DFT results

Compound & Symmetry & System & Method & Result & lab value \\
\hline
Ag₆BaSr₂ & P6/mmm, No. 191 & (10-10)-oriented surface, t_film = 21.4 Å & PBEsol & vacuum work function 3.38 eV & - \\
scheelite strontium tungstate & - & - & HSE06 & length of lattice vector a 5.447 Å; c-axis length 11.99 Å; ρ 6.260 g/cm^3; mean nearest-neighbour (NN) spacing 1.914 Å; min. internuclear distance 1.778 Å & a = 5.4, c = 11.91 Å (scheelite type), density 6.35 g/cm³ (scheelite, calculated from X-ray cell) \\
InMgNiPd & F-43m, No. 216 & - & PBEsol & formation energy per atom -0.42 eV per atom & - \\
Hf₂O₉Pb₃Sn & P3m1, No. 156 & S-for-O substitution (SO) (site 2 of 3), 1/18 substitution & DD-r2SCANH & theoretical widest DOS gap near the Fermi level EF 3.228 eV; theoretical energy separation between the highest filled and lowest empty states 3.228 eV & - \\